Calculated properties

ordered RbSr₀.₅Ca₀.₅F₃ (P2₁/c, No. 14) by r²SCAN -> mh at 2° to the (001) plane normal 16 m₀, hole effective mass along [010] 18 m₀, hole mass 2° off the a-axis 19 m₀
C₁₄H₈N₂ (C2/c, No. 15) by r2SCAN+rVV10 -> hole effective mass along [010] 1.1 m₀, effective hole mass 7° away from the [101] direction 3.7 m₀, effective hole mass 10° away from the [101̄] direction 37 m₀
W₂O₃(PO₄)₂ (P2₁/m, No. 11) by r²SCAN -> effective hole mass 2° away from the [101̄] direction 5.3 m₀, hole effective mass along [010] 7.3 m₀, effective hole mass 2° away from the [101] direction 11 m₀
Ba₂TaO₅ (Pnma, No. 62) by r²SCAN -> hole effective mass along [010] 1.5 m₀, hole mass along the a-axis 14 m₀, hole effective mass along the c axis 14 m₀
GaTaO₄ (C2/m, No. 12) by r²SCAN -> hole mass 2° off the a-axis 8.2 m₀, hole effective mass along [010] 12 m₀, mh at 2° to the (001) plane normal 18 m₀
Cs4SrMg3F12 (R-3m) by r²SCAN -> m* of holes parallel to the (001) plane 30 m₀
kyawthuite (BiSbO₄) (C2/c, No. 15) by r²SCAN -> hole effective mass at 3° from the normal to the bc plane 0.56 m₀, hole eff. mass (3° from c) 1.2 m₀, hole effective mass along [010] 2.1 m₀
UICl₂ (Cmcm, No. 63) by r2SCAN+rVV10 -> hole effective mass along [010] 4.2 m₀, hole mass along the a-axis 5.1 m₀, hole effective mass along the c axis 7.9 m₀
Ba₂ZnCl₆ (P2₁/c, No. 14) by r2SCAN+rVV10 -> mh at 15° to the (001) plane normal 2.9 m₀, hole effective mass along [010] 8.1 m₀, hole mass 15° off the a-axis 10 m₀
AgScTe₂ (P2/m, No. 10) by r2SCAN+rVV10 -> hole effective mass at 6° from the normal to the bc plane 0.18 m₀, hole effective mass along [010] 0.31 m₀, hole eff. mass (6° from c) 1.0 m₀
MgPdF₆ (P3̄1c, No. 163) by r²SCAN -> m* of holes parallel to the (001) plane 12 m₀, hole effective mass along the c axis 2.3 m₀
K₃MoN₃ (Cmcm, No. 63) by r²SCAN -> hole effective mass along the c axis 3.1 m₀, hole effective mass along [010] 5.0 m₀, hole mass along the a-axis 22 m₀
Na₂PrHoS₄ (P2/m, No. 10) by r²SCAN -> hole effective mass at 4° from the normal to the bc plane 1.3 m₀, hole effective mass along [010] 1.3 m₀, hole eff. mass (4° from c) 1.4 m₀
SrZnSb (C2/m, No. 12) by r2SCAN+rVV10 -> hole effective mass along [010] 0.31 m₀, effective hole mass 23° away from the [101̄] direction 0.38 m₀, effective hole mass 4° away from the [101] direction 1.3 m₀
Li₂Cu₂HfS₄ (C2/m, No. 12) by r²SCAN -> hole effective mass along [010] 0.39 m₀, hole mass 9° off the a-axis 2.0 m₀, mh at 9° to the (001) plane normal 9.7 m₀
Y₂O₃ (P2₁/m, No. 11) by r²SCAN -> hole mass 3° off the a-axis 3.0 m₀, hole effective mass along [010] 3.9 m₀, mh at 3° to the (001) plane normal 46 m₀
Ba3LuYS6 (R-3c) by r2SCAN+rVV10 -> m* of holes parallel to the (001) plane 2.1 m₀, hole effective mass along the c axis 2.4 m₀
Li₂AgPtCl₈ (P1̄, No. 2) by r²SCAN -> hole effective mass along [11̄0] 0.23 m₀, hole effective mass along the c axis 9.1 m₀
Cs₃PaS₈ (I4̄2m, No. 121) by r2SCAN+rVV10 -> m* of holes parallel to the (001) plane 1.6 m₀, hole effective mass along the c axis 3.3 m₀
NaFe3(PO4)3 (C2/c) by r2SCAN+U -> hole effective mass along [010] 7.3 m₀, hole effective mass along the c axis 25 m₀
Na3B5O9·H2O (Pca21) by r²SCAN -> hole mass along the a-axis 1.5 m₀, hole effective mass along [010] 3.5 m₀, hole effective mass along the c axis 48 m₀
Mn₃(AsO₄)(OH)₄ (Pnma, No. 62) by r2SCAN+U -> hole mass along the a-axis 15 m₀, hole effective mass along the c axis 31 m₀
Ra2GeF8 (C2/m) by r²SCAN -> hole mass 7° off the a-axis 3.2 m₀, mh at 7° to the (001) plane normal 12 m₀
taaffeite (Mg₃BeAl₈O₁₆) by r²SCAN -> m* of holes parallel to the (001) plane 4.3 m₀
LiTlOsBr6 (P-31c) by r2SCAN+rVV10 -> m* of holes parallel to the (001) plane 8.5 m₀
CaFe₃O₅ (Cmcm, No. 63) by r2SCAN+U -> hole mass along the a-axis 5.6 m₀, hole effective mass along [010] 8.9 m₀
K₂CdBrCl₃ (Immm, No. 71) by r2SCAN+rVV10 -> hole effective mass along [010] 0.43 m₀, hole mass along the a-axis 0.95 m₀
TlH₂PO₄ (P1̄, No. 2) by r²SCAN -> hole effective mass at 3° from the normal to the bc plane 1.4 m₀, hole effective mass mh* at 4° from [010] 2.7 m₀, mh at 3° to the (001) plane normal 12 m₀
Ca2Sb2O5 (Pnma) by r²SCAN -> hole effective mass along the c axis 0.24 m₀, hole effective mass along [010] 1.4 m₀, hole mass along the a-axis 25 m₀
Rb₂Zn₅P₄ (Cmcm, No. 63) by r²SCAN -> hole mass along the a-axis 0.36 m₀, hole effective mass along the c axis 0.72 m₀, hole effective mass along [010] 0.97 m₀
ordered CrSBr₀.₅Cl₀.₅ (Pmm2, No. 25) by r2SCAN+rVV10 -> hole effective mass along [010] 0.45 m₀, hole mass along the a-axis 2.3 m₀, hole effective mass along the c axis 2.6 m₀
SrCuScTe3 (P21/m) by r2SCAN+rVV10 -> hole effective mass along [010] 0.23 m₀, effective hole mass 11° away from the [101] direction 1.1 m₀, effective hole mass 6° away from the [101̄] direction 6.3 m₀